First-principles data

compound; space group; case; theory; remark; result
gas-phase EI fragmentation pathway Ca(O2CH)2 + e⁻ → [Ca(O2CH)]⁺ + O2CH + 2e⁻; -; -; CCSD(T)//ωB97X-D3(BJ); not checked against measurements; 0 K thermochemical threshold energy 11.44 eV
CH2C(CH)N(ads) → CH2CCH(ads) + N(ads) on NiSi(010) (Ni/Si termination, b < a < c); -; -; rev-vdW-DF2; not checked against measurements; reaction energy relative to isolated adsorbed species, without coadsorbate interactions -0.86 eV
Mg–P pair (neutral atoms, isolated); -; lowest-energy electronic state found; scalar-relativistic r²SCAN; -; "energy of the HOMO with the atoms 1.5 Å apart -5.22 eV; energy of the HOMO with the atoms 1.6 Å apart -5.29 eV; energy of the HOMO with the atoms 1.8 Å apart -4.78 eV; energy of the HOMO with the atoms 2 Å apart -4.46 eV; energy of the HOMO with the atoms 2.2 Å apart -4.24 eV"
amorphous Ga-Zn-O with Ga:Zn = 1:5; -; Zn atom (bonded to 4 O at 1.93 to 2.04 Å) (the lower in coupling of 2 such), defect-free quenched configuration #2; r2SCAN; "such values missed their lab check; a learned potential made the glass"; "nuclear quadrupole coupling constant C_Q of ⁶⁷Zn 9.6 MHz; asymmetry parameter η of the electric field gradient tensor 0.25"
rutile titanium dioxide; P4_2/mnm, No. 136; vacant titanium site (Va_Ti), charge -1, spin 1/2, about C1 symmetry, nucleus: Ti with 6 O at 1.80 to 2.24 Å, 2.24 Å from the atom with the most spin; r²SCAN on HSE06 geometries; "this charge is never the stable one; the state is in doubt"; "CQ(⁴⁷Ti) -39.3 MHz; site spin magnetisation (Voronoi-cell integration) -0.002 electrons"
bare Cu(111); -; "reaction CH3O3S* → CH3O2S* + O* at a full inhibitor layer of methanesulfonic acid (bound by MeSO3H → CH3SO3* + ½ H2; 5.4 per nm²), 1.48 nm² cell"; transition-state theory on optB88-vdW//r²SCAN+rVV10; "r2SCAN+rVV10 missed its lab check on layers' densities and losses; other bonds change too; the initial surface has a lower form"; "kB T² d ln k_fwd/dT at 250 °C 1.42 eV; log10 k_fwd (k_fwd in s⁻¹) at 250 °C -0.3; log10 of the site-normalized forward reaction rate in s⁻¹ at 250 °C, treating the reaction as irreversible -0.3"
gas-phase reaction Ni(CO)3(PEt3) → Ni(CO)3 + PEt3; -; -; a collision-limit estimate on ωB97M(2)//PBE0-D3(BJ); not checked against measurements; "upper-limit estimate of log10(k∞ / s⁻¹) at T = 200 °C -2.0; upper-limit estimate of log10(k∞ / s⁻¹) at T = 300 °C 1.7; upper-limit estimate of log10(k∞ / s⁻¹) at T = 400 °C 4.4"
a-InGaZnO4 (cooling rate 3 K/ps); -; "Ga atom (bonded to 4 O; 2.10 Å from the defect) at an O vacancy holding one H (charge +1; as H on metal; the missing O was bonded to 1 In, 1 Ga and 1 Zn; nearest metals In at 1.7 Å, Ga at 2.1 Å, Zn at 2.2 Å, Zn at 2.8 Å and Ga at 3.0 Å)"; LAK on r²SCAN geometries; "such values missed their lab check; a learned potential made the glass"; C_Q(⁷¹Ga) -16.4 MHz
electron-induced heterolysis CuF(NH2) → CuF⁺ + NH2⁻ in the gas phase; -; -; ωB97M-V//ωB97X-D3(BJ); not checked against measurements; 0 K thermochemical threshold energy 12.27 eV
O vacancy with added Se near the amorphous SiO2/amorphous InGaZnO4 interface (model 2); -; at a depth of 1.2 Å in amorphous InGaZnO4 from interface 1; HSE06; "one site in one model; its depth differs with its charge"; "total spin moment in charge state +2 0.00 μB; nearest-neighbor distance of the Se atom, to O, charge state +2 1.809 Å; intrinsic atomic orbital (IAO) partial charge of Se in charge state +2 0.04 e"
reaction MoOCl4(g) + 3/2 N2H4(g) → Mo(s) + 3/2 N2(g) + 4 HCl(g) + H2O(g); -; -; ωB97M(2) with measured sublimation enthalpies; the same calculation in ωB97M-V missed its lab check; reaction enthalpy at 298 K -1.81 eV
TiO2:Al,Ta (rutile, 1 Al_Ti + 1 Ta_Ti in 8 f.u.); -; most stable configuration found, (110)-oriented film coherently strained on MoO2, Cm symmetry; PBEsol; "not checked against measurements; for one orientation of the dopants"; "lowest Γ-point optical phonon frequency (24-atom cell, no LO-TO splitting) 35 1/cm; highest Γ-point optical phonon frequency (24-atom cell, without LO-TO splitting) 843 1/cm"
Mg–Cs pair (neutral atoms, isolated); -; lowest-energy electronic state found; scalar-relativistic r²SCAN; -; "energy gap between the two lowest electronic configurations found at 3.25 Å 0.09 eV; energy gap between the two lowest electronic configurations found at 3.5 Å 0.27 eV; energy gap between the two lowest electronic configurations found at 3.75 Å 0.42 eV"
an isolated pair of neutral Cl and Mn atoms; -; lowest electronic state found, spin-unrestricted; scalar-relativistic r²SCAN; -; "net number of unpaired spins at a separation of 0.2 Å 0.00; net number of unpaired spins at a separation of 0.25 Å 2; net number of unpaired spins at a separation of 0.3 Å 2; net number of unpaired spins at a separation of 0.35 Å 2; net number of unpaired spins at a separation of 0.4 Å 2; net number of unpaired spins at a separation of 0.45 Å 0.00"
cleavage of the Al–N(CH3)2 bond in Al(N(CH3)2)(acac)* to form Al(acac)* and N(CH3)2* on Al/Co-terminated CoAl(110); -; acac: acetylacetonate; optB88-vdW//rev-vdW-DF2; this method puts whole depositions too far uphill; reaction energy relative to isolated adsorbed species, without coadsorbate interactions 0.54 eV
OH-terminated amorphous SiO2 (4.1 OH nm⁻²); -; "reaction O-[C3H9Si]* + Hf(MeCp)2Me2 → O-Hf(MeCp)2Me* + [C3H9Si]Me (Hf(MeCp)2Me2 = dimethylbis(methylcyclopentadienyl)hafnium) at a full inhibitor layer of (dimethylamino)trimethylsilane (bound by SiMe3(NMe2) + H* → SiC3H9* + C2H7N; 2.8 per nm²), 1.45 nm² of surface per supercell"; rev-vdW-DF2//r²SCAN+rVV10; "not checked against measurements; one patch of a glass that a learned potential made; the slab has a lower form"; "final-state energy with products adsorbed, relative to reactants at infinite separation 0.13 eV; reaction energy from the separated reactants to the separated products -0.66 eV"
4H-silicon carbide; -; vacant carbon site neighboring an interstitial hydrogen atom (Va_C–H_i), 4H polytype, charge 0, spin 1/2, on the quasi-cubic site of C, about Cs symmetry, nucleus: Si with 1 H at 1.56 Å and 3 C at 1.86 to 1.88 Å, 3.26 Å from the atom with the most spin; PBEsol on HSE06 geometries; the isotropic part lacks core polarization; "isotropic ²⁹Si hyperfine parameter A_iso -138 MHz; ²⁹Si anisotropic HFCC A_aniso (A∥ = A_iso + 2A_aniso) -19.3 MHz"
the gas-phase dissociative electron attachment e⁻ + ZnEt(NiPr2) → ZnEt⁻ + NiPr2; -; -; ωB97M-V//ωB97X-D3(BJ); not checked against measurements; 0 K thermochemical threshold energy 2.29 eV
corundum (aluminum oxide); -; gold substitutional on aluminum (Au_Al), defects of charge +2 at 1×10²⁰ cm⁻³, 300 K, single-mode relaxation time approximation, no scattering by free electrons or holes; HSE06 (partly with r²SCAN force constants) + T-matrix and Boltzmann transport; "the same calculation in r2SCAN missed its lab check on dopants that give free carriers; the defect's scattering is probably a little low; may not be converged in the phonon mesh"; "phonon frequency at 50% cumulative lattice thermal conductivity 4.6 THz; mean free path below which phonons carry 50% of the heat 27 nm"
iridium (Ir); Fm-3m, No. 225; constant hydrostatic P = 4 GPa, tension ∥ [111], other σij relaxed, σ and ε referenced to the state under P alone; PBEsol; -; "true stress σ at a tensile strain of 1% 6.91 GPa; true stress σ at a tensile strain of 2.5% 16.3 GPa; true stress σ at a tensile strain of 5% 29.6 GPa; true stress σ at a tensile strain of 7.5% 40.2 GPa"
amorphous In-Ga-O with In:Ga = 1:5; -; "O vacancy holding one H (charge 0; as H on metal; the missing O was bonded to 3 Ga; nearest metals Ga at 1.8 Å, Ga at 2.1 Å, Ga at 2.3 Å, Ga at 3.2 Å and Ga at 3.3 Å)"; LAK on r²SCAN geometries; "not checked against measurements; a learned potential made the glass; it may ionize in a larger cell; this form is never the stable one in HSE06"; "RMS field spread σB of the whole In, Ga and H EPR hyperfine pattern about its center of gravity 276.5 mT; rms width of the whole ESR spectrum from In, Ga and H hyperfine coupling with the dominant nucleus omitted 30.8 mT; effective fraction of the ~180-atom cell over which the spin is delocalised (participation ratio) 0.041"
asymmetric 71° grain boundary (1 0 1)/(-4 3 -5) in D022 Al3Ti; -; -; r2SCAN; not checked against measurements; specific grain boundary energy 1.43 J/m^2
In-Ga-Zn oxide (amorphous, 1:1:2 metal atomic ratio); -; "In atom (bonded to 6 O; 3.15 Å from the defect) at an O vacancy holding one H (charge -1; as H on metal; the missing O was bonded to 1 In, 1 Ga and 2 Zn; nearest metals In at 1.7 Å, In at 2.1 Å, Zn at 2.2 Å, Ga at 2.7 Å and Zn at 3.2 Å)"; HSE06 on r²SCAN geometries; "such values missed their lab check, which had only other elements; a learned potential made the glass; metals trap two of the electrons, and in HSE06 such forms are almost never as stable as charge +1; includes a lasting rearrangement of the glass"; nuclear quadrupole interaction constant C_Q(¹¹⁵In) -281 MHz
gas-phase reaction La(NHMe)3 → La(NHMe)2 + NHMe; -; -; CCSD(T)//PBE0-D3(BJ); not checked against measurements; BDE at 298 K 353.8 kJ mol⁻¹
cubic gallium arsenide; -; nickel substitutional on gallium (Ni_Ga), defect charge -1, spin moment 2 μB, concentration 1·10²⁰ cm⁻³, neglecting scattering by free electrons and holes; PBEsol (partly with r²SCAN force constants) + T-matrix and Boltzmann transport; "the same calculation in r2SCAN missed its lab check on dopants that give free carriers; leaves out scattering by the defect's spin or reorientation; from a small supercell, whose images affect the defect strongly; sensitive to a small gap between the defect's levels"; lattice thermal conductivity at room temperature with defect scattering from the mass difference only 35.6 W/m·K
polar orthorhombic (Pca21) HfO2 with Si on 6.25% of the cation sites; -; clamped to the polar phase's (001) plane at +1% biaxial strain, in its own lowest orientation, one quasi-random Hf30Si2O64 cell; r2SCAN; not checked against measurements; calculated energy gap (counting any defect levels) 4.98 eV
otherwise H-covered Si(001)-2×1; -; reaction SiH4(g) → SiH3* + H* (dissociative adsorption) at the two atoms of one dimer (bare Ge and bare Ge), 2.36 nm² cell; rev-vdW-DF2//r²SCAN+rVV10; r2SCAN+rVV10 missed its lab check on barriers; "barrier height referenced to the adsorbed state 0.61 eV; ETS relative to separated reactants 0.33 eV; backward reaction barrier 1.84 eV; energetic span of the reaction path (largest rise from any state to a later one) 0.61 eV"
the reaction CH3C(C)CHC(C)CH* + O* → CH3C(C)CHC(C)C* + OH* on Ru(0001); -; -; rev-vdW-DF2; not checked against measurements; reaction energy relative to isolated adsorbed species, without coadsorbate interactions 0.72 eV
fluorinated wurtzite ZnO(10-10), with 11.9 F per nm²; -; reaction Zn(CO)2* + 2 F* → Zn vacancy + ZnF2(CO)2(g) at a top Zn atom (originally bonded to 4 F and 1 O), 1.34 nm² cell; ωB97M-V//r²SCAN+rVV10; "not checked against measurements; a state may be metastable; the surface is metastable, as it has a lower form"; energy cost of releasing the etch product from the surface into the gas phase 3.09 eV
InAs (space group F-43m) doped with 6.6×10²⁰ cm⁻³ Zn occupying 3.7% of the In sublattice; -; ordered neutral dopants, lattice constants fixed at pristine r2SCAN+rVV10 values; r2SCAN; the same calculation in HSE06 missed its lab check; rigid-band optical mass change on switching on spin-orbit coupling (undoped host at the same hole concentration) 23 %
Ce-doped tetragonal ZrO2 (P42/nmc) with 12.5% of the cation sites substituted; -; epitaxially strained to the (001) plane of the polar phase at +2% biaxial strain, in its own lowest-energy orientation, single Zr28Ce4O64 SQS; LDA; "not checked against measurements; the tetragonal cell is distorted, and is tetragonal only on average"; "shortest cell edge in the pseudocubic setting 5.123 Å; intermediate pseudocubic lattice parameter 5.169 Å; max(apc, bpc, cpc) 5.348 Å"
amorphous Si3N4 with 4.3×10¹⁴ cm⁻² NH2 and 4.3×10¹⁴ cm⁻² NH; -; "dicarbonyl(cyclopentadienyl)(ethyl)ruthenium adsorbed on a full inhibitor layer of acetylacetone (enol) (bound by Hacac + NH2* → C5H7O2* + NH3; 3.4 per nm²), less one molecule per cell,, 1.16 nm² of surface per supercell"; rev-vdW-DF2//r²SCAN+rVV10; "not checked against measurements; one patch of a glass that a learned potential made; the slab has a lower form"; adsorption energy for molecular (undissociated) adsorption, negative if favourable -0.78 eV